Simulation summary

transition-state theory on optB88-vdW//r2SCAN+rVV10 gives the reaction O-[C3H9Si]* + HfCl4 → O-HfCl3* + [C3H9Si]Cl at a full inhibitor layer of (dimethylamino)trimethylsilane (bound by SiMe3(NMe2) + H* → SiC3H9* + C2H7N; 3.9 per nm²), less one molecule per cell, on amorphous Ta$_2$O$_5$ with 4.7 OH per 100 Å² of surface (1.27 nm² slab cell, gas phase at 10 Pa) (remark: not checked against measurements; one patch of a glass that a learned potential made; the slab has a lower form; with estimated vibrations) a log10 of the net rate per site in s⁻¹, ignoring competing reactions (150 °C) of -14.9, a log10 of the net rate per site in s⁻¹, ignoring competing reactions (250 °C) of -12.1 and a log10 of the net rate per site in s⁻¹, ignoring competing reactions (350 °C) of -10.2.